Computed values

crystal	system	functional	remark	result
surface reaction N2H4* + Br* ⟶ NH2NH* + HBr* on the W(110) slab	-	rev-vdW-DF2	not checked against measurements	energy change of the surface reaction, each species adsorbed on its own 1.17 eV
reaction Ir(cyclo[CCH2CH2CHCHCH2CH2CH])(MeCp)* → Ir(MeCp)* + cyclo[CCH2CH2CHCHCH2CH2CH]* on Ir(111) precovered with 5.0 O per nm²	supercell area of 1.61 nm²	rev-vdW-DF2	this method puts whole depositions too far uphill	energy change of the surface reaction, each species adsorbed on its own -0.26 eV
the reaction CH3CHCHCH2* → CH2CHCHCH2* + H* on Rh(211)	-	r2SCAN+rVV10//rev-vdW-DF2	not checked against measurements; the slab's lower magnetic state isn't used	energy change of the surface reaction, each species adsorbed on its own -0.46 eV
reaction HMe-amd* → Me-amd* + H* on Si-terminated NiSi2(111)	HMe-amd: N,N'-dimethylacetamidine, Me-amd: N,N'-dimethylacetamidinate	r2SCAN+rVV10//rev-vdW-DF2	not checked against measurements	energy change of the surface reaction, each species adsorbed on its own -0.45 eV
hydrogen loss from adsorbed SiH3Cl (SiH3Cl* → SiH2Cl* + H*) on the Ni/Si-terminated NiSi(010) slab with bulk axes b < a < c	-	r2SCAN+rVV10//rev-vdW-DF2	not checked against measurements	energy change of the surface reaction, each species adsorbed on its own -0.64 eV
(0001) surface of ruthenium carrying 1.0 F per nm² on the terrace	etch step *RuF4 + *F → RuF5(g) (the Ru is an adatom, and takes F from the terrace), 1.01 nm² supercell	rev-vdW-DF2//r2SCAN+rVV10	not checked against measurements; its electronic state is in doubt; other bonds change too	ΔE_rxn before desorption of the products 0.06 eV
clean (110) facet of Mo	reaction [C6H5N]H* + Mo(NMe2)4 → [C6H5N]Mo(NMe2)3* + HNMe2 (Mo(NMe2)4 = tetrakis(dimethylamido)molybdenum) at a full inhibitor layer of aniline (bound by aniline → C6H6N* + ½ H2; 2.6 per nm²), less one molecule per cell,, surface cell area 1.54 nm²	r2SCAN+rVV10	not checked against measurements	energy of the adsorbed products relative to the separated reactants -1.07 eV; reaction energy to the fully separated products, referenced to the separated reactants -0.78 eV
bond scission in adsorbed CH3CHCH3 yielding CH3CCH3* + H* on the Si/Ti-terminated (131) plane of the C54 polymorph of TiSi2 (Miller indices for a < b < c)	-	rev-vdW-DF2	not checked against measurements	energy change of the surface reaction, each species adsorbed on its own 0.20 eV
surface reaction SiBrCl2(a) → SiCl2(a) + Br(a) on the Si termination of TiSi(210) (unit cell axes b < c < a)	-	r2SCAN+rVV10//rev-vdW-DF2	not checked against measurements	energy change of the surface reaction, each species adsorbed on its own -0.05 eV
a-SiO2 with 4.1 OH/nm²	reaction O-H* + (O)2Hf(NEtMe)2* → (O)3Hf(NEtMe)* + HNEtMe (later ligand exchange; following O-H* + Hf(NEtMe)4 → O-Hf(NEtMe)3* + HNEtMe and then O-H* + O-Hf(NEtMe)3* → (O)2Hf(NEtMe)2* + HNEtMe; the grafted Hf is bonded to two O of the surface), 1.45 nm² supercell	RPBE//r2SCAN+rVV10	not checked against measurements; one patch of a glass that a learned potential made	overall reaction energy to separated products, best site found -0.63 eV
the reaction Al(Me-amd)I2* → AlI2* + Me-amd* on Al/Sc-terminated Al3Sc(111)	Me-amd: N,N'-dimethylacetamidinate	r2SCAN+rVV10//rev-vdW-DF2	this method puts whole depositions too far uphill; an adsorbate has partly split	energy change of the surface reaction, each species adsorbed on its own 0.23 eV
dissociation of adsorbed CCCHCHCHCHCHO into adsorbed CCCHCHCHCHCO and H on Cu(111)	-	RPBE//rev-vdW-DF2	not checked against measurements	energy change of the surface reaction, each species adsorbed on its own 0.00 eV
Y2O3(111) (bixbyite, Ia-3, fluorinated surface, 9.3 F/nm²)	etch step *YF3 + HCl(g) → *YF3-Cl + H (on 1 O) (HCl splitting its H-Cl bond), 1.94 nm² supercell	HSE06-D3(BJ)//r2SCAN+rVV10	not checked against measurements; the surface has many forms, and lower ones may exist	reaction energy with the separated reactants as the zero of energy -1.61 eV
dissociation of adsorbed cyclo[CH2CH2CHCHCH] into adsorbed CpH and H on the N/Ti-terminated TiN(100) surface	-	optB88-vdW//rev-vdW-DF2	not checked against measurements	energy change of the surface reaction, each species adsorbed on its own 0.87 eV
the reaction AlH(CH3)2Cl* + TiCl3* → Al(CH3)2Cl* + TiHCl3* on Al-terminated Al3Ti(110)	-	r2SCAN+rVV10//rev-vdW-DF2	this method puts whole depositions too far uphill; may include the slab's own magnetism; an adsorbate has partly split	energy change of the surface reaction, each species adsorbed on its own -0.01 eV
reaction (Cp)* → CHCHCHCHCH* on Co/Si-terminated CoSi(100)	-	optB88-vdW//rev-vdW-DF2	not checked against measurements	energy change of the surface reaction, each species adsorbed on its own 0.25 eV